First-principles data

LDA predicts that Cl6CsP [F-43m] has a me* of 0.50 mₑ. PBEsol gives Al2Co [Fm-3m] (remark: without LO-TO splitting) an ω_max(Γ) of 333 cm⁻¹. r2SCAN+D3(BJ) gives Sc2SiTe5Y3 [C2/m] (biaxially strained by -0.8% in the (010) plane) a theoretical Eg of 0.00 eV. HISS predicts that NbRu4Al3 [P4/mmm] has a B0 of 252 GPa. MACE-MPA-0 (machine-learned potential) gives B4ScTa3 [Pmm2] a G_Hill of 159.9 GPa, a modulus of elasticity (Hill average) of 394.7 GPa, a polycrystalline Poisson's ratio ν (Hill average) of 0.234, an isotropic aggregate VP of 6.394 km/s, a polycrystalline shear wave velocity of 3.769 km/s and a Debye temperature (elastic) of 548.8 K. MS1 predicts that AlGaInScSe6 [R3] has a me* of 0.58 mₑ. r2SCAN predicts that CuF6K [R-3] (remark: doubtful: two programs disagree under PBEsol) has a polycrystalline Poisson's ratio ν (Hill average) of 0.311. r2SCAN predicts that Hg2MgS3 [Cm] (Cm atomic arrangement) has an average volume per atom of 24.9 Å³/atom. PBEsol gives Pu2Pt2In [P4/mbm] (remark: not the ground state) a theoretical Eg of 0.00 eV. EAM (force field) gives Co6FeNiPt2 [Amm2] an average volume per atom of 11.7 Å³/atom. HSE06 gives LuNi6Se8 [Fm-3m] a heat of formation of -0.54 eV atom⁻¹. PBEsol gives Al2B2P3Sb [P3m1] (on the lattice of Al2B2P3As) a theoretical Eg of 0.00 eV. WC predicts that InLiPd2 [Fm-3m] (with the lattice vectors of ZrPd2In) has a density of electronic states g(E) within roughly 0.2 eV on either side of the Fermi level of 0.461 states/eV per atom and a mean magnitude of the group velocity on the Fermi surface of 7.056 10⁵ m/s. HSE06 gives Al2AsIn4P5 [P3m1] a theoretical Eg of 1.57 eV. PET-MAD-S 1.6 (machine-learned potential) gives MoPd7 [I4/mmm] a G_Hill of 65.08 GPa, a modulus of elasticity (Hill average) of 174.4 GPa, a single-crystal elastic constant C11 of 241.8 GPa, a single-crystal elastic constant C12 of 144.0 GPa, a single-crystal elastic constant C13 of 156.2 GPa and a single-crystal elastic constant C33 of 236.1 GPa. r2SCAN+D3(BJ) predicts that C10H8N2S2 [P2_1/c] (0.5 GPa) has a theoretical smallest valence-to-conduction band gap at the same k-point of 3.153 eV. PBEsol predicts that Pb5SSe4 [C2/m] ((001) in-plane biaxial strain of +2%, no out-of-plane cell relaxation) (remark: doubtful: the gap is so narrow that the bands may be inverted) has a harmonic mean of the directional hole effective masses of 0.115 mₑ. rev-vdW-DF2 gives MoReS6Ti [Cm] (uniaxial strain ε = +1.2% along [100]) a density of electronic states g(E) within roughly 0.2 eV on either side of the Fermi level of 0.210 states/eV per atom, a ΔE vs. the undeformed cell of 0.214 meV/atom and an applied uniaxial stress (σ > 0 for tension) of 0.427 GPa. HSE03 gives CoCuO4 [I4_1md] (8 GPa) a maximum site-projected spin moment of 0.811 μB. SCAN predicts that AuIn3Pt [P2/m] has a density of electronic states g(E) within roughly 0.2 eV on either side of the Fermi level of 0.286 states/eV per atom. PBEsol predicts that Au3CoSn3 [R-3] has a density of electronic states g(E) within roughly 0.4 eV on either side of the Fermi level of 0.551 states/eV per atom, an electron spin polarization in an energy window around EF of -29.60 % and a maximum site-projected spin moment of 1.275 μB. r2SCAN gives TaNb4N5 [R-3m] (at 3 GPa) an average volume per atom of 10.6 Å³/atom. AM05 gives Co5Si3U [P4/mmm] a density of electronic states g(E) within roughly 0.2 eV on either side of the Fermi level of 1.938 states/eV per atom, an electron spin polarization in an energy window around EF of -4.20 % and a maximum site-projected spin moment of 0.543 μB. HSE06 predicts that MoO6Sr3 [C2/m] (uniaxial strain ε = -0.75% along [010]) has a theoretical smallest valence-to-conduction band gap at the same k-point of 3.873 eV, a ΔE vs. the undeformed cell of 0.386 meV/atom and an applied uniaxial stress (σ > 0 for tension) of -0.957 GPa. LDA predicts that B2CZr [R-3m] has a lowest zone-centre optic mode frequency (negative when imaginary) of -81.32 cm⁻¹. PET-OMAD-S (machine-learned potential) predicts that AlKSSe [P1] has a heat of formation of -1.19 eV atom⁻¹. RPA@PBEsol predicts that Co3N [P6322] (spins ferromagnetic) (remark: doubtful: it includes the strain energy of another functional's geometry) has a heat of formation of 0.20 eV atom⁻¹. r2SCAN gives ScV2B6 [P6/mmm] a single-crystal elastic constant C33 of 439.7 GPa, a single-crystal elastic constant C44 of 242.9 GPa, a polycrystalline Poisson's ratio ν (Hill average) of 0.132, an isotropic aggregate VP of 11.24 km/s, a polycrystalline shear wave velocity of 7.314 km/s and a Debye temperature (elastic) of 1174 K. HSE06+D3 gives CH4N2Se [P21212] (at 3 GPa) an a-axis lattice constant of 3.749 Å, a lattice parameter b of 7.710 Å, a length of lattice vector c of 5.547 Å, a crystal density of 2.549 g cm⁻³, an average nearest-neighbor distance of 1.157 Å and a minimum first-shell distance around H of 1.014 Å. LDA predicts that GeMnZr [I4/mmm] (uniaxial strain ε = +1.5% along [001]) has a net spin moment of 0.42 μ_B/atom. LAK predicts that Ca2CrO4 [I4/mmm] has a net spin moment of 0.29 μ_B/atom. sX-LDA gives C2H12F6N6Ti [C2/m] (at 2 GPa) a theoretical smallest valence-to-conduction band gap at the same k-point of 3.727 eV.